DFT results

Calculations on C15 RbBi$_{2}$ with GGA-PBEsol yield a volume of 36.1 Å³/atom.
Calculations on MnNF [Pmn21] (-2% uniaxial strain along [001]) with GGA-PBEsol yield a volume of 10.4 Å³/atom.
With PBE+D3(BJ), we obtain for V$_{2}$SSe$_{2}$ [P-3m1, #164] (external pressure of 2 GPa) (remark: doubtful: the run may have ended in a false, metastable or unconverged electronic or spin state) a volume of 20.4 Å³/atom.
Calculations on SbNbC$_{2}$ [P6$_{3}$mc, #186] with LDA (remark: doubtful: it relaxed to a cell whose proportions differ from the given one's by over 8%) yield a volume of 17.4 Å³/atom.